We ran LDA on the (10-10) surface of C14 Laves phase KAg2 (9.9 Å film) and found that its density of states within about 0.2 eV of the Fermi energy is 0.312 states/eV per atom. We ran r2SCAN+D3(BJ)-ATM on the (010) surface of Ta2Ti3C5 [Immm] (8.7 Å film) and found that its density of states within about 0.2 eV of the Fermi energy is 0.219 states/eV per atom. When the (001) surface of V4W3 [I4/mmm] (10.6 Å film) is calculated with HSE06, the density of states within about 0.2 eV of the Fermi energy is 0.760 states/eV per atom. When HfTe [P-6m2, #187] is calculated with HSEsol, the density of states within about 0.2 eV of the Fermi energy is 0.100 states/eV per atom. We ran HISS on the (110) surface of LaScGa2 [Fm-3m, #225] (7.5 Å film) and found that its density of states within about 0.2 eV of the Fermi energy is 0.842 states/eV per atom. When the (110) surface of MgAuSb [F-43m, #216] (13.7 Å film) is calculated with LDA, the density of states within about 0.2 eV of the Fermi energy is 0.221 states/eV per atom. We ran LDA on Mn3Fe4 [C2/m, #12] and found that its density of states within about 0.2 eV of the Fermi energy is 1.482 states/eV per atom, its spin polarization near EF is 36.53 % and its max. atomic spin moment ms is 1.939 Bohr magnetons. When the (100) surface of Sc2CoAl4Ge2 [I4/mmm, #139] (6.0 Å film) is calculated with r2SCAN, the density of states within about 0.2 eV of the Fermi energy is 0.506 states/eV per atom. We ran PBEsol on the (001) surface of Pd6Au3In2Sb [Immm, #71] (12.9 Å film) and found that its density of states within about 0.2 eV of the Fermi energy is 0.413 states/eV per atom. When the (001) surface of NiSeS [P213] (14.2 Å film) is calculated with PBEsol, the density of states within about 0.2 eV of the Fermi energy is 0.676 states/eV per atom. We ran r2SCAN+SOC on the (0001) surface of TaSn2 [P6222, #180] (12.3 Å film) and found that its density of states within about 0.2 eV of the Fermi energy is 0.699 states/eV per atom. We ran r2SCAN on Fe4Co5 [I4/mmm, #139] and found that its density of states within about 0.2 eV of the Fermi energy is 0.597 states/eV per atom, its spin polarization near EF is -56.88 % and its max. atomic spin moment ms is 2.961 Bohr magnetons.